Computed values

| Crystal | Space group | Theory | Bulk modulus [GPa] |
|---|---|---|---|
| orthorhombic Al2AuSc | Cmcm | r²SCAN | 113 |